formula	system	functional	remark	result
pristine Cu(111)	reaction [C4H9S]* + Ru(tmm)(CO)3 → [C4H9S]Ru(tmm)(CO)2* + CO (Ru(tmm)(CO)3 = tricarbonyl(trimethylenemethane)ruthenium) at a full inhibitor layer of butanethiol (bound by BuSH → C4H9S* + ½ H2; 6.1 per nm²), less one molecule per cell,, supercell area 1.48 nm², p_gas = 10 Pa	transition-state theory on rev-vdW-DF2//r2SCAN+rVV10	not checked against measurements; a higher saddle may lie on the way; from a constrained structure, not a true saddle; with estimated vibrations	Arrhenius activation energy E_a with the adsorbed state as initial state, T = 250 °C 3.06 eV; log10(k/s⁻¹) from the adsorbed state at 250 °C -16.5; log10 k_r (reverse reaction, k_r in s⁻¹) at 250 °C 3.2; log10 of the reaction probability per surface collision at 250 °C -30.5
bare Si0.5Ge0.5(100), with buckled dimers (p(2×2))	reaction GeH4 → GeH3* + H*, 1.22 nm² cell, gas at 10 Pa	transition-state theory on r2SCAN+rVV10	this method missed its lab check on sticking probabilities; a lower path may exist; one random arrangement of the alloy	Arrhenius activation energy E_a with the adsorbed state as initial state, T = 250 °C 0.40 eV; log10 of the pre-exponential factor for the reaction from the adsorbed state in s⁻¹ at 250 °C 12.3; log10(k/s⁻¹) from the adsorbed state at 250 °C 8.4; log10 k_r (reverse reaction, k_r in s⁻¹) at 250 °C -4.0; log10 of the site-normalised forward rate (s⁻¹) at 250 °C, reverse step neglected 1.9
pristine W(110)	reaction HfCp2Me2 → Hf(C5H5)2Me* + Me* (HfCp2Me2 = bis(cyclopentadienyl)dimethylhafnium) at a full inhibitor layer of pyridine (bound by pyridine → C5H4N* + ½ H2; 4.7 per nm²), supercell area 1.48 nm², p_gas = 10 Pa	transition-state theory on optB88-vdW//r2SCAN+rVV10	not checked against measurements; a higher saddle may lie on the way; the reference layer relaxed to a lower form; with estimated vibrations	Arrhenius activation energy E_a with the adsorbed state as initial state, T = 250 °C 3.03 eV; log10(k/s⁻¹) from the adsorbed state at 250 °C -19.1; log10 k_r (reverse reaction, k_r in s⁻¹) at 250 °C -5.2; log10 of the reaction probability per surface collision at 250 °C -30.1
methylated amorphous SiO₂ as a model for SiOCH, with 2.8 Si–CH₃ nm⁻² and 1.4 OH nm⁻²	reaction [C8H17O3P]H* + RuO4 → [C8H17O3P]ORuO2(OH)* at a full inhibitor layer of octylphosphonic acid (bound by OctPO3H2 + OH* → PC8H18O3* + H2O; 0.7 per nm²), supercell area 1.45 nm², p_gas = 10 Pa	transition-state theory on ωB97M-V//r2SCAN+rVV10	not checked against measurements; its electronic state is in doubt; one patch of a glass that a learned potential made; the slab may have a lower form; with estimated vibrations	Arrhenius activation energy E_a with the adsorbed state as initial state, T = 250 °C 1.03 eV; log10(k/s⁻¹) from the adsorbed state at 250 °C 2.3; log10 k_r (reverse reaction, k_r in s⁻¹) at 250 °C -17.3; log10 of the reaction probability per surface collision at 250 °C -9.5